- Li16Tl15Zn16NiS32 (space group P1): r2SCANh V/N 20.9 A^3/atom
- Pd5Se2 (space group C2/c): DFT (r2SCAN) (remark: −4.11 eV on another face) E<sub>ads</sub>(H) − E<sub>ads</sub>(OOH) (r²SCAN) -4.63 eV
- P1 Se2 Zr2 (space group R-3m, no. 166), (0001) slab: RPBE ΔE_H (RPBE) 0.94 eV
- Nd6 O12 Os1 (space group R-3, no. 148): DFT (r2SCAN) (remark: 4f moments left out; the magnetic order is undecided) highest magnetic moment on any atom 0.91 Bohr magnetons, μ_0M_s 0.08 T, energy gain of the FM state over the most stable alternative spin configuration 1 meV per magnetic atom
- Sb3Te2 (space group C2/m): r2SCAN+D4 shear modulus G 12 GPa, Young's modulus 32 GPa
- Cu2 S4 Si1 Sr1 (space group P3<sub>1</sub>21, no. 152): hybrid DFT (HSE06) magnetization M 0.00 μB per atom
- Ge1 Ni4 V1 (space group C2/m, no. 12): DFT (r2SCAN) (remark: the magnetic order is undecided) magnetization M 0.00 μB per atom
- Cr1 O6 Ti2 (space group P-31m, no. 162), (10-10) slab: r2SCAN+U+rVV10 γ<sub>surf</sub> 1.07 J/m^2
- Ba1 O4 (space group C2/c, no. 15): r2SCAN+rVV10 highest magnetic moment on any atom 0.42 Bohr magnetons, μ_0M_s 0.33 T, energy gain of the FM state over the most stable alternative spin configuration 8 meV per magnetic atom
- Cd1 Ni1 (space group Fd-3m, no. 227): DFT (r2SCAN) shear modulus G 42 GPa, Young's modulus 110 GPa
- Al4 In2 O9 (space group P-3c1, no. 165), H<sub>i</sub>: DFT (r2SCAN) (remark: may include the filling of a band) E<sub>bind</sub> (single H interstitial) -2.67 eV
- Pd13 Rh2 (space group P-1, no. 2): DFT (PBEsol) bulk elastic modulus 208 GPa
- Hf2 N3 Ti1 (space group P-3m1, no. 164): DFT (r2SCAN) D<sub>calc</sub> 11.30 g/cm3, formation energy ΔE<sub>cp</sub> relative to the most competing phases 43 meV per atom, atomisation energy per atom 7.18 eV/atom, electronic DOS g(E<sub>F</sub>) 0.34 per eV per atom
- Cl1 Ir2 La4 (space group R-3m, no. 166): DFT (r2SCAN) magnetization M 0.00 μB per atom
- Al4 Ta11 (space group P2/m, no. 10): DFT (r2SCAN) r2SCAN-calculated fluorine adsorption energy ΔE_F -2.513 eV
- Sr23Ca8CrO32 (space group P4/mmm): r2SCAN0 (remark: the magnetic order is undecided) magnetization M 0.06 μB per atom